r2SCAN predicts that tetragonal Ca4CdO5 (I4/m) has an atomic volume of 13.6 Å³ per atom. r²SCAN+rVV10 predicts that trigonal Sb3SeI4Cl3 (P3m1) has an E_f of -0.57 eV atom⁻¹. r²SCAN+rVV10 gives Ba4Zr3S10 (I4/mmm) an electron band mass of 0.30 m₀. r²SCAN+rVV10 predicts that monoclinic K3LiZr2Te6 (C2/m) has an unsigned quadrupole coupling constant (QCC) of Zr of 3.23 MHz and a maximum zirconium nuclear quadrupole resonance (NQR) frequency of 0.966 MHz. r2SCAN predicts that tetragonal HfPt5Ge (P4/mmm) has an ε_1 at 633 nm of 19 and an optical dielectric constant (imaginary part, 633 nm) of 39. r2SCAN predicts that hexagonal La5Sn3Br (P6_3/mcm) has a bulk modulus of 54 GPa. r2SCAN predicts that monoclinic Ca2PdGa (P2_1/m) has a μ_0M of 0.035 T and a P(E_F) of -19 %. r2SCAN predicts that trigonal La3Ag2In (P-3m1) has an E_f of -0.39 eV atom⁻¹. r²SCAN+U predicts that CaTi2O4 (Pmmn) has an a-axis electron effective mass of 1.1 m₀, a m_e*[001] of 46 m₀ and an electron effective mass along [010] of 49 m₀. HSE06 gives betaII-Li2FeSiO4 a theoretical bandgap energy of 3.72 eV. r2SCAN predicts that monoclinic Cm4TiO4Se4 (C2/m) has a size of the spin moment μ_S per curium atom with spin-orbit interaction included of 6.16 Bohr magnetons. r2SCAN gives Ta2VCo9 (P4/mmm) an occupation n_5d per Ta atom of 4.1, a DOS-weighted average of E − E_F over occupied Ta 5d states of -3.42 eV, an occupation n_3d per V atom of 3.9, a DOS-weighted average of E − E_F over occupied V 3d states of -2.79 eV, an occupation n_3d per Co atom of 7.9 and a DOS-weighted average of E − E_F over occupied Co 3d states of -2.18 eV. r²SCAN+rVV10 predicts that CsRb2BiCl6 (P21/c) has an atomic volume of 35.0 Å³ per atom. r2SCAN predicts that tetragonal HfGa2Al3 (P-4m2) has an abs. cross section per particle volume (small sphere in water, 400–700 nm) of 11 μm²/μm³ and an abs. cross section per particle volume (small sphere in water, 700–1350 nm) of 4.3 μm²/μm³. r²SCAN+U predicts that orthorhombic NaNpBr4 (Imma) has a net magnetization of 0.00 μB per atom. r²SCAN+rVV10 gives rhombohedral Sn4As3 (R-3m) an average Bader charge of Sn of 0.60 e and an average Bader charge of As of -0.80 e. r2SCAN gives Er2Ni12As7 (P-6) an occupation n_5d per Er atom of 2.4, an occupation n_3d per Ni atom of 8.9, a DOS-weighted average of E − E_F over occupied Ni 3d states of -2.15 eV, an occupation n_4s per As atom of 1.6, a DOS-weighted average of E − E_F over occupied As 4s states of -12.68 eV and an occupation n_4p per As atom of 3.8. r2SCAN gives orthorhombic NbVCr (Imma) a principal component of the electric field gradient at the niobium site of 1.28 ×10²¹ V/m², a (V_xx − V_yy)/V_zz at the Nb site of 0.79, an unsigned quadrupole coupling constant (QCC) of Nb of 9.90 MHz, a maximum niobium nuclear quadrupole resonance (NQR) frequency of 1.56 MHz, a principal component of the electric field gradient at the vanadium site of 0.46 ×10²¹ V/m² and a (V_xx − V_yy)/V_zz at the V site of 0.98. r²SCAN+rVV10 predicts that TlUSe2F (P21/m) has a net magnetization of 0.40 μB per atom. r2SCAN predicts that Mg4Co7P6 (Im-3m) has a bare Drude plasma energy of 2.04 eV, a lowest plasmon energy of 20.40 eV, a solar absorptance of an opaque sample of 47 %, a fraction of daylight transmitted by a 10-nm-thick film of 20 % and a mean ε2 over 800–2500 nm (interband only, no Drude term) of 23. r2SCAN gives monoclinic Co3Ni2Ga3 (Pm) a Fermi-level DOS projected onto Co 3d orbitals (per eV per Co atom) of 0.61, a Fermi-level DOS projected onto Ni 3d orbitals (per eV per Ni atom) of 0.49, a Fermi-level DOS projected onto Ga 4s orbitals (per eV per Ga atom) of 0.035 and a Fermi-level DOS projected onto Ga 4p orbitals (per eV per Ga atom) of 0.19. r²SCAN+rVV10 gives SrZnBiSb (I4/mmm) a G of 25.4 GPa, a tensile modulus of 63.5 GPa, a Poisson coefficient of 0.25, a mass density of 7.06 g cm⁻³, a hydrostatic bulk modulus of 40.1 GPa and an elastic anisotropy (universal index) of 0.48. r2SCAN predicts that Ba2MgNpO6 (Fm-3m) has an electron band mass of 24.00 m₀. r²SCAN+rVV10 predicts that monoclinic C5H6FN3O3 (P2_1/m) has an elastic tensor component C44 of 0.7 GPa, an elastic tensor component C55 of 17.7 GPa, an elastic tensor component C66 of 2.7 GPa, an elastic tensor component C15 of -12.4 GPa, an elastic tensor component C25 of -1.1 GPa and an elastic tensor component C35 of -15.3 GPa.